Q: What does harmonic transition-state theory on r2SCAN+rVV10//rev-vdW-DF2 give for bond scission in SiBr2N(CH3)2* yielding SiBrN(CH3)2* + Br* on Si-terminated HfSi(210) (axes chosen so that b < c < a) (remark: the same calculation in rev-vdW-DF2 missed its lab check on barriers; no saddle was found on the path)?
A: The log10 of the reverse reaction rate per site in s⁻¹ at unit coverages and 300 °C is 4.7.

Q: What does harmonic transition-state theory on optB88-vdW//rev-vdW-DF2 give for Al(CH3)2Cl* → Al(CH3)2* + Cl* on Co(0001) (remark: the same calculation in rev-vdW-DF2 missed its lab check on barriers; it probably has a faster way to split; only an estimate, as no saddle converged; a reactant or product has no intact minimum; further bonds break past the saddle)?
A: The log10 of the reverse reaction rate per site in s⁻¹ at unit coverages and 300 °C is 1.3.

Q: What does harmonic transition-state theory on RPBE//rev-vdW-DF2 give for the reaction Ni(iPr-dad)2* → Ni(CH3CH(CH3)NCHCHNC(CH3)CH3)(iPr-dad)* + H* on Ni(111) (iPr-dad: 1,4-diisopropyl-1,4-diazabutadiene) (remark: close to its periodic image, so may depend on the cell's size; the barrier may be far too high, as the path may not begin at the reactant's lowest pose)?
A: The log10 of the reverse reaction rate per site in s⁻¹ at unit coverages and 300 °C is -0.8.

Q: What does harmonic transition-state theory on r2SCAN+rVV10//rev-vdW-DF2 give for the reaction O3* → O2* + O* on Ir(111) precovered with 1.2 (EtCp) per nm² (1.61 nm² cell) (remark: the same calculation in rev-vdW-DF2 missed its lab check on clean surfaces' barriers; no saddle, as the path falls straight to the products)?
A: The log10 of the reverse reaction rate per site in s⁻¹ at unit coverages and 300 °C is -6.2 and the log10(reaction probability per collision from the gas) at 300 °C, site blocking by the layer ignored is 0.0.

Task: estimate the harmonic transition-state theory on optB88-vdW//rev-vdW-DF2 result for the surface step SiH4* + Cl* → SiH3* + HCl* on the Co/Si-terminated (110) face of CoSi2 (remark: the same calculation in rev-vdW-DF2 missed its lab check on barriers; only an estimate, as no saddle converged; a reactant or product has no intact minimum).
Answer: log10 of the reverse reaction rate per site in s⁻¹ at unit coverages and 300 °C 7.6

Q: What does harmonic transition-state theory on r2SCAN+rVV10//rev-vdW-DF2 give for the elementary step CCCHCHCC* → CHCHCC* + C2* on Ti5Si3(0001) with mixed Si/Ti termination (remark: the same calculation in rev-vdW-DF2 missed its lab check on barriers; run without spin, with rev-vdW-DF2's change with spin added; the program warned about an electronic state; an adsorbed atom has sunk below the surface)?
A: The log10 of the reverse reaction rate per site in s⁻¹ at unit coverages and 300 °C is -15.7.

Q: What does harmonic transition-state theory on optB88-vdW//rev-vdW-DF2 give for the reaction Si3H8* → SiH3SiH2* + SiH3* on Si-terminated Mo3Si(110) precovered with 5.9 I per nm² (1.35 nm² cell) (remark: the same calculation in rev-vdW-DF2 missed its lab check on clean surfaces' barriers; an adsorbed state may be short-lived; the layer rearranges into a higher form than its reference, and a lower one may exist; no saddle, and the path may rise further)?
A: The log10 of the reverse reaction rate per site in s⁻¹ at unit coverages and 300 °C is 4.6.

Task: estimate the harmonic transition-state theory on RPBE//rev-vdW-DF2 result for the reaction AlH(CH3)2* + CuCl* → AlH(CH3)2Cl* + Cu* on Al/Cu-terminated θ-CuAl2(101) (remark: a bond is so stretched that an adsorbate may be little more than its pieces; further bonds break past the saddle).
Answer: log10 of the reverse reaction rate per site in s⁻¹ at unit coverages and 300 °C 8.4

Task: estimate the harmonic transition-state theory on r2SCAN+rVV10//rev-vdW-DF2 result for *MoO2 → *MoO + *O on Mo(110) predosed with carbon to 7.1 atoms nm⁻² (1.12 nm² surface supercell) (remark: the same calculation in rev-vdW-DF2 missed its lab check on clean surfaces' barriers; the surface itself rearranges; the layer rearranges into a higher form than its reference, and a lower one may exist; the layer rearranges into a lower form than its reference; the layer has a lower arrangement that the search missed; the search may have missed a lower arrangement of the layer; may include a further rebuilding of the surface).
Answer: log10 of the reverse reaction rate per site in s⁻¹ at unit coverages and 300 °C -6.2

Q: What does harmonic transition-state theory on optB88-vdW//rev-vdW-DF2 give for the surface reaction Si3H8* + Br* → SiH3SiH2SiH2* + HBr* on an Si/Ti-terminated C54-TiSi2(131) slab in the a < b < c axis setting (remark: the same calculation in rev-vdW-DF2 missed its lab check on barriers; a bond is so stretched that an adsorbate may be little more than its pieces; the saddle has no imaginary mode on a rigid slab; close to its periodic image, so may depend on the cell's size)?
A: The log10 of the reverse reaction rate per site in s⁻¹ at unit coverages and 300 °C is 2.3.

Task: estimate the harmonic transition-state theory on optB88-vdW//rev-vdW-DF2 result for Si2H6* → SiH3SiH2* + H* on Rh(111) with 2.5 Me-amd per nm² (1.57 nm² cell, Me-amd: N,N'-dimethylacetamidinate) (remark: the same calculation in rev-vdW-DF2 missed its lab check on clean surfaces' barriers; an adsorbate has partly split; the saddle has no imaginary mode on a rigid slab; the saddle is mainly another motion than the bond's breaking; further bonds break past the saddle).
Answer: log10 of the reverse reaction rate per site in s⁻¹ at unit coverages and 300 °C -21.3

Task: estimate the harmonic transition-state theory on r2SCAN+rVV10//rev-vdW-DF2 result for the decomposition of SiHCl3* to SiHCl2* + Cl* over silicon-terminated tetragonal MoSi2(112) with preadsorbed iodine (5.6 atoms/nm²) (1.24 nm² surface supercell) (remark: the same calculation in rev-vdW-DF2 missed its lab check on clean surfaces' barriers; the surface itself rearranges; the layer rearranges into a higher form than its reference, and a lower one may exist; the barrier may be too high, as the path starts above the reactants' lowest state; the search may have missed a lower arrangement of the layer).
Answer: log10 of the reverse reaction rate per site in s⁻¹ at unit coverages and 300 °C -0.2

Task: estimate the harmonic transition-state theory on RPBE//rev-vdW-DF2 result for the reaction HCl* → Cl* + H* on Ru(0001) precovered with 6.9 Cl per nm² (1.02 nm² cell) (remark: the saddle is mainly another motion than the bond's breaking).
Answer: log10 of the reverse reaction rate per site in s⁻¹ at unit coverages and 300 °C 7.0